{"formula": "Li₂MgF₄", "sg": "Imma, no. 74", "case": "metal: Li, role: anode", "xc": "r2SCAN", "mean Li half-cell voltage on discharge to 0.05 V [V]": 0.51, "capacity for lithium uptake on discharge to 0.05 V [mAh/g]": 587, "volume expansion on discharge to 0.05 V vs. Li metal [%]": 35}